Calculated properties

Within r2SCAN meta-GGA, a Zn atom (bonded to 4 O; 3.75 Å from the defect) at an O vacancy (charge 0; the missing O was bonded to 3 In; nearest metals In at 1.3 Å, In at 1.9 Å, In at 2.6 Å, In at 3.6 Å and Zn at 3.8 Å) in amorphous indium gallium zinc oxide with an atomic ratio of In:Ga:Zn = 3:1:2 (remark: not checked against measurements; a learned potential made the glass; with the core hole its sign may differ) is found to have an initial-state Zn 1s binding-energy shift (relative to its element's mean in the defect-free film) of 0.18 eV and an initial-state Zn 1s binding-energy shift (relative to the same atom without the defect) of -0.03 eV.
Within r2SCAN+rVV10, AlN (wurtzite), Y content 41.7% of cation sites (stress-free, one quasi-random Al28Y20N48 cell) (remark: the same calculation in HSE06 missed its lab check) is found to have a calculated band gap (counting any defect levels) of 2.89 eV.
Within ωB97X-D3(BJ), gaseous tBu (name: tert-butyl radical) is found to have a shortest C-H bond length of 1.103 Å, a longest C-H bond length of 1.111 Å and a C-C bond length of 1.497 Å.
Within r2SCAN+rVV10, the reaction O-H* + AlMe3 → O-AlMe2* + CH4 (first ligand exchange) on hydroxylated monoclinic HfO2(001), with 7.6 bridging OH per nm² (1.06 nm² cell) is found to have a length of the new Al-O bond in the product of 1.83 Å.
A Zn atom (bonded to 5 O; 2.59 Å from the defect) at interstitial H (charge -1; as a hydroxyl; nearest metals Zn at 2.3 Å, Zn at 2.6 Å, Zn at 2.6 Å, In at 2.7 Å and Zn at 2.9 Å) in melt-quenched amorphous InGaZnO₄ (quench rate 3 K/ps) was studied in r2SCAN meta-GGA (remark: not checked against measurements; a learned potential made the glass; metals trap two of the electrons, and in HSE06 such forms are almost never as stable as charge +1; includes a lasting rearrangement of the glass; without the cell's charged background, about 0.2 eV higher per unit of positive charge; with the core hole its sign may differ), where its initial-state Zn 1s binding-energy shift (relative to its element's mean in the defect-free film) equals 0.09 eV and its initial-state Zn 1s binding-energy shift (relative to the same atom without the defect) equals 0.32 eV.
Within ωB97M-V//PBE0-D3(BJ), the gas-phase reaction IrCl2 → IrCl + Cl (remark: not checked against measurements; spin-orbit coupling is treated only roughly) is found to have a bond dissociation enthalpy at 298 K of 392.9 kJ/mol, a Gibbs energy of reaction at 298 K and 1 bar of 354 kJ/mol, a Gibbs energy of reaction at 500 K and 1 bar of 326 kJ/mol and a Gibbs energy of reaction at 700 K and 1 bar of 298 kJ/mol.
the ligand redistribution SiCl(CH₃)₃(g) + BH₃(g) → SiH(CH₃)₃(g) + BH₂Cl(g) was studied in r2SCAN-D4//ωB97X-D3(BJ) (remark: not checked against measurements), where its activation enthalpy at 298 K (from separated reactants, singlet path) equals 36.4 kJ/mol.
The initial uptake of (2,4-dimethylpentadienyl)(ethylcyclopentadienyl)ruthenium after the inhibitor acetic acid (100 Pa; a layer with a one-molecule gap in each cell wherever it stays) on clean Ru(0001) vs. amorphous SiO₂ with 4.1 OH/nm² (precursor at 10 Pa) was studied in transition-state theory on rev-vdW-DF2//r2SCAN+rVV10 (no better than guessing on published processes) (remark: this method missed its lab check on sticking probabilities; first steps on ideal surfaces, not a film's selectivity; one patch of a glass that a learned potential made; the slab has a lower form; this approach missed its lab check on selectivity; uptake on Ru(0001) is rough; uptake on SiO2 may be too low), where its log10 of the uptake rate on Ru(0001) over that on SiO2 (150 °C) equals -5.2.
Within PBEsol on r2SCAN geometries, 1/3[11̄00](0001) slip in hexagonal cadmium metal in P6₃/mmc (remark: not checked against measurements) is found to have a unstable stacking fault energy (relaxed only along the normal) of 74.4 mJ/m² and a fault energy after the whole slip (relaxed only along the normal) of 64.1 mJ/m².
Within r2SCAN+rVV10, (2,4-dimethylpentadienyl)(ethylcyclopentadienyl)ruthenium adsorbed on bare Cu(111) (0.88 nm² cell) (remark: crowded by its periodic images) is found to have a molecular adsorption energy (negative if bound) of -1.16 eV.
Within DD-r2SCAN, P on Si's site in HfSiO4 in I41/amd (net spin 0 μB at charge +1 and 1 μB at charge 0) (remark: one charge is never the lowest (negative U)) is found to have a mass-weighted displacement ΔQ between the charge states (+1/0) of 3.55 amu^½ Å and a largest displacement of an atom between the charge states (+1/0) of 0.38 Å.
Within ωB97X-D3(BJ), gaseous VOF2⁺ (singlet, cation of: difluorooxovanadium) is found to have a zero-point energy of 0.236 eV.
the antipolar Pbca phase of HfO₂ with Gd and Ta substituted on 12.5% and 12.5% of the cation sites, respectively (stress-free, one quasi-random Hf24Gd4Ta4O64 cell) was studied in DFT-LDA (remark: not checked against measurements), where its shortest edge of the pseudocubic cell equals 4.981 Å, its middle edge of the pseudocubic cell equals 5.034 Å and its longest edge of the pseudocubic cell equals 5.196 Å.
Within r2SCAN meta-GGA, Cr substituting for Zr (Cr_Zr) in monoclinic zirconium oxide (in its lowest form at each charge) (remark: not checked against measurements) is found to have a relaxation volume (charge -2, Fermi level at the valence band top) of 3.6 Å³ and a relaxation volume (charge -2, Fermi level at the conduction band bottom) of 3.3 Å³.
the aqueous cleavage of the Ge-O bond of Ge(OH)3-OSi(OH)3 (a cluster model of SiGe's oxide) by F⁻ (3 further explicit waters, etchant at 1 mol/L, associative path) was studied in ωB97M-V/SMD//B3LYP-D4 (remark: this method missed its lab check), where its electronic energy of the reactant complex relative to the separated reactants equals -91.3 kJ/mol, its electronic energy of the first transition state relative to the separated reactants (Ge-F forms) equals -79.3 kJ/mol, its electronic energy of the intermediate relative to the separated reactants (adduct) equals -99.7 kJ/mol, its electronic energy of the second transition state relative to the separated reactants (Ge-O breaks) equals -35.8 kJ/mol and its electronic energy of the product complex relative to the separated reactants equals -92.0 kJ/mol.
Diffusion of interstitial Ge in c-silicon (path: the lowest for long-range travel, charge 0) was studied in DFT (PBEsol) (remark: a rival form or path lies close; the same calculation in r2SCAN missed its lab check), where its migration volume (positive if pressure raises the barrier) equals 1.4 Å³, its slope of the migration barrier with tensile biaxial strain in the (001) plane (minimum over orientations) equals -47 meV/%, its slope of the migration barrier with tensile biaxial strain in the (001) plane (maximum over orientations) equals 38 meV/%, its slope of the migration barrier with tensile strain under uniaxial stress along [110] (minimum over orientations) equals -62 meV/% and its slope of the migration barrier with tensile strain under uniaxial stress along [110] (maximum over orientations) equals 40 meV/%.